With HSE06, we obtain for Tl$_{2}$KPO$_{4}$ [Pmn2$_{1}$, no. 31] a computed 1L band gap of 3.88 eV.

With HSE06, we obtain for BaYbI4 [P2/m] a computed 1L band gap of 2.95 eV.

Calculations on Mg3VBr8 [R-3m] with HSE06 yield a computed 1L band gap of 4.42 eV.

Calculations on CaCoSi [P4/nmm] with r2SCAN+rVV10 yield a computed 1L band gap of 0.00 eV.

Calculations on MnMgBr$_{4}$ [P2/m, no. 10] with HSE06 yield a computed 1L band gap of 4.51 eV.

Calculations on Bi$_{2}$PbPo$_{4}$ [R-3m, no. 166] with HSE06 yield a computed 1L band gap of 0.82 eV.

Calculations on zirconium pentatelluride [Cm, no. 8] with r2SCAN+rVV10 yield a computed 1L band gap of 0.57 eV, a computed E$_{g}$,dir (monolayer) of 0.84 eV and a computed monolayer bandgap with SOC of 0.36 eV.

With HSE06, we obtain for IrTaS$_{4}$ [Pmn2$_{1}$, no. 31] a computed 1L band gap of 1.22 eV.

With r2SCAN+rVV10, we obtain for SnPbI$_{4}$ [C2/m, no. 12] a computed 1L band gap of 2.46 eV, a computed E$_{g}$,dir (monolayer) of 2.87 eV and a computed monolayer bandgap with SOC of 1.98 eV.

Calculations on AgNbO$_{7}$Se$_{2}$ [Cmcm, no. 63] with HSE06 yield a computed 1L band gap of 3.01 eV.

Calculations on GaInS$_{3}$ [C2/m, no. 12] with r2SCAN+rVV10 yield a computed 1L band gap of 2.13 eV and a computed E$_{g}$,dir (monolayer) of 2.31 eV.

With HSE06, we obtain for LuBr$_{2}$Cl [C2/m, no. 12] a computed 1L band gap of 5.66 eV.

With r2SCAN+rVV10, we obtain for Au$_{2}$CaGeS$_{4}$ [I222, no. 23] a computed 1L band gap of 2.42 eV and a computed monolayer bandgap with SOC of 2.25 eV.

Calculations on MoTe2 [R3m] with HSE06 yield a computed 1L band gap of 1.51 eV.

Calculations on Ga$_{2}$Se$_{5}$ [C2/m, no. 12] with HSE06 yield a computed 1L band gap of 2.29 eV.

Calculations on PuS$_{2}$I$_{2}$ [C2/m, no. 12] with r2SCAN+rVV10 yield a computed 1L band gap of 0.66 eV, a computed lowest spin-allowed direct gap of the isolated layer of 0.70 eV and a computed monolayer bandgap with SOC of 0.61 eV.